ZnHfN2 [R-3m], (11-20) surface, 9.9 Å film by LAK (remark: doubtful: it includes the strain energy of another functional's geometry) → E_surf 1.27 J/m²
Ag2TeI4 [I4/m], (100) surface, 12.0 Å film by LDA (remark: doubtful: it includes the strain energy of another functional's geometry) → E_surf 0.33 J/m²
Mg4PdAu2 [R-3m], (0001) surface, 14.6 Å film by LDA (remark: doubtful: it includes the strain energy of another functional's geometry) → E_surf 0.93 J/m²
(110)-oriented cubic YAg2Al surface [Fm-3m, #225], film 4.8 angstroms in thickness by r²SCAN+rVV10 (remark: doubtful: it includes the strain energy of another functional's geometry) → E_surf 1.27 J/m²
MnAu3 [I4/mmm], (100) surface, 8.0 Å film by HSE06 (remark: doubtful: it includes the strain energy of another functional's geometry) → E_surf 1.10 J/m²
(010)-oriented orthorhombic SrLaAuSTe2 surface [Cmcm, #63], film 7.2 angstroms in thickness by r²SCAN+SOC (remark: doubtful: it includes the strain energy of another functional's geometry) → E_surf 0.52 J/m²
(311)-oriented alpha-calcium fluoride surface, film 9.8 angstroms in thickness by r²SCAN → E_surf 1.08 J/m² [expt.: CaF2 (Fm-3m): surface energy 0.45 J/m² (298 K)]
(100)-oriented tetragonal Sc5SiTe4 surface [I4/m, #87], film 18.2 angstroms in thickness by PET-OMat-S (machine-learned potential) → E_surf 0.70 J/m²
(010)-oriented orthorhombic TaMoSi surface [Ima2, #46], film 9.0 angstroms in thickness by vdW-DF-cx (remark: doubtful: it includes the strain energy of another functional's geometry) → E_surf 3.38 J/m²
KScTi2O6 [C2/c], (001) surface, 8.8 Å film by MACE-MPA-0 (machine-learned potential) → E_surf 0.71 J/m²
(100)-oriented tetragonal AgCd2GaO4 surface [I-42m, #121], film 7.7 angstroms in thickness by HSE06 (remark: doubtful: it includes the strain energy of another functional's geometry) → E_surf 1.15 J/m²
(001)-oriented orthorhombic Hf6Fe5Co surface [Immm, #71], film 19.8 angstroms in thickness by PBEsol → E_surf 2.43 J/m²
(110)-oriented tetragonal RuFe2Al3 surface [P4/mmm, #123], film 6.2 angstroms in thickness by HSE06 (remark: doubtful: it includes the strain energy of another functional's geometry) → E_surf 1.64 J/m²
(010)-oriented monoclinic Ca2AlTaO6 surface [P2_1/c, #14], film 8.1 angstroms in thickness by PBEsol → E_surf 1.55 J/m²
(001)-oriented monoclinic Rh2Cu5 surface [C2/c, #15], film 10.0 angstroms in thickness by HSEsol (remark: doubtful: it includes the strain energy of another functional's geometry) → E_surf 2.14 J/m²
(11-20)-oriented rhombohedral Ca4MgTe5 surface [R-3m, #166], film 8.8 angstroms in thickness by LDA (remark: doubtful: it includes the strain energy of another functional's geometry) → E_surf 0.69 J/m²
V2MnPd8 [C2/m], (100) surface, 13.2 Å film by r²SCAN → E_surf 2.03 J/m²
(110)-oriented tetragonal RbKCdO2 surface [I4mm, #107], film 11.3 angstroms in thickness by PBEsol → E_surf 0.16 J/m²
(110)-oriented β-rubidium silanide surface, film 14.0 angstroms in thickness by HISS+SOC (remark: doubtful: it includes the strain energy of another functional's geometry) → E_surf 0.15 J/m²
(100)-oriented orthorhombic ditantalum silicide surface [Pnma, #62], film 13.4 angstroms in thickness by HSE06 (remark: doubtful: it includes the strain energy of another functional's geometry) → E_surf 3.54 J/m²
(001)-oriented orthorhombic Ba2PbF6 surface [Immm, #71], film 19.2 angstroms in thickness by PBEsol → E_surf 0.46 J/m²
(100)-oriented orthorhombic Zr2AuC surface [Cmcm, #63], film 8.1 angstroms in thickness by HISS (remark: doubtful: it includes the strain energy of another functional's geometry) → E_surf 2.39 J/m²
(010)-oriented orthorhombic ZnInNO surface [Pmc2_1, #26], film 11.6 angstroms in thickness by TM (remark: doubtful: it includes the strain energy of another functional's geometry) → E_surf 1.75 J/m²
(10-10)-oriented hexagonal Mg3Ir2CuIn3 surface [P-62m, #189], film 13.2 angstroms in thickness by PET-MAD-S 1.6 (machine-learned potential) → E_surf 1.39 J/m²